Simulation summary

r2SCAN gives Al2Sn2Se3S in Fmm2, orthorhombic a N(E) within ~0.4 eV of E_F of 0.267 states/eV per atom, an ω_max(Γ) of the simulation cell of 447.0 cm^-1 and a ΔE_mix vs. I4/mcm AlSnS2 and I4/mcm AlSnSe2 of -0.665 meV atom⁻¹. MS2 gives RbLi2SbBr6 in R-3, rhombohedral (+1.6% biaxial strain in the (0001) plane, other dimensions held) an E_strained − E_unstrained of 1.901 meV atom⁻¹ and an avg. in-plane stress (+ = tension) of 0.566 GPa. rVV10 predicts that GaAlTe3 in Cmc2_1, orthorhombic has an average electron effective mass of 0.24 mₑ. PBEsol predicts that BaPt3Cu2 in P6/mmm has a ΔE_f of -0.48 eV atom⁻¹. PBEsol+DMFT predicts that MgNiPd2 in P4/mmm, tetragonal has a largest screened d-shell local moment in the paramagnetic phase of 0.766 μB, a largest instantaneous d-shell magnetic moment of 1.028 μB and a quasiparticle mass enhancement of 4.803. HSE06 gives WO2 in Fm-3m (-0.5% biaxial strain in the (001) plane) a lowest Γ-point phonon frequency excluding acoustic modes (imaginary reported as negative) of -203.2 cm^-1. PBEsol predicts that Li2PbGeTe2SSe in Cm, monoclinic has an average electron effective mass of 0.33 mₑ. RPA@r²SCAN gives ScTlS2 in R-3m, rhombohedral a ΔE_f of -1.66 eV atom⁻¹. r²SCAN+D3(BJ) gives SrHe2TiF6 in Fm-3m (on the lattice of CaHe2TiF6) a static ε_r of 5.9. N12 gives Y2ZrP3 in I4/mmm, tetragonal (-0.5% biaxial strain in the (001) plane) a N(E) within ~0.2 eV of E_F of 0.248 states/eV per atom, an E_strained − E_unstrained of 1.122 meV atom⁻¹ and an avg. in-plane stress (+ = tension) of -1.619 GPa. rVV10 predicts that ReSeTe in Pm has a bulk modulus K of 44 GPa. HSE06 gives rubidium (Rb) in Fddd, orthorhombic (remark: doubtful: it includes the strain energy of another functional's geometry) an E − E_bcc of 57.33 meV atom⁻¹. PET-OMAD-S (machine-learned potential) predicts that Mg2Cd3S2Se3 in R3m has a lowest Γ-point phonon frequency excluding acoustic modes (imaginary reported as negative) of 24.31 cm^-1. LDA gives AlGa2NAs2 in Imm2, orthorhombic (+1.5% uniaxial strain along [100]) an E_strained − E_unstrained of 1.849 meV atom⁻¹ and a uniaxial stress (+ tensile, − compressive) of 2.262 GPa. PBEsol gives ZrAgIn in Cmcm, orthorhombic an atomic volume of 19.8 Å3/atom. HISS predicts that Ru3Zn in P-6m2, hexagonal has a calculated E_gap of 0.00 eV.